Simulation summary

Within GGA-PBEsol, a (110) slab of tetragonal Zn5PdPt4 in P4/mmm (4.0 Å thin film) is found to have a specific surface energy of 1.82 J/m2.

The neutral Ag_Zr defect in cubic AgPdZrMg in F-43m (32-atom cell, chemical potentials of the pure elements) was studied in r2SCAN+D3(BJ), where its E_form equals 0.87 eV.

monoclinic SnZrSe4 in P2_1/m was studied in LDA, where its directionally averaged hole effective mass (harmonic mean) equals 0.438 mₑ.

Within GGA-PBEsol, a (001) film of ThC (thorium monocarbide) (thickness ~8 Å, Zr replacing the outermost Th atoms) is found to have a near-Fermi-level density of states (DOS, window half-width ≈ 0.2 eV) of 0.624 states/eV per atom.

Within SevenNet-0 (machine-learned potential), the In_Si defect in trigonal ZnMg3Si2O8 in P-3m1 (substituted fraction x = 1/6) is found to have a substitution energy E_sub of 5.71 eV.

CsYMnBr6 in P312 was studied in r²SCAN (remark: doubtful), where its electron band mass equals 3.22 mₑ.

Within HSE06, cubic Ca8PN4 in F-43m (remark: doubtful: it includes the strain energy of another functional's geometry) is found to have a heat of formation of -0.75 eV/atom.

Within WC, a neutral Al vacancy (site 3 of 4) in WMoPtAl9 in P312 (36-atom cell, from the pure elements) (remark: doubtful: it includes the strain energy of another functional's geometry) is found to have an E_form of 1.84 eV.